formula & system & method & remark & areal density of Ga(film)–Nb(electrode) contacts [per nm²] & shortest Ga(film)–Nb(electrode) distance [angstrom] & avg. contact length, film Ga to electrode Nb [angstrom] & areal density of Sc(film)–Nb(electrode) contacts [per nm²] & shortest Sc(film)–Nb(electrode) distance [angstrom] & avg. contact length, film Sc to electrode Nb [angstrom] \\
\hline
a shorted capacitor of wurtzite Ga0.67Sc0.33N (0001) between N-ended NbN(111) electrodes & 8 cation planes thick, ordered alloy with zigzag chains of the rarer cation, rock-salt NbN strained to fit the film, abrupt single-domain model, at the interface that the polarization points toward & r2SCAN+rVV10 & not checked against measurements; the electrode is strained by up to 6.2%; an electrode reconstructed & 7.0 & 3.37 & 3.37 & 10.6 & 3.61 & 3.64 \\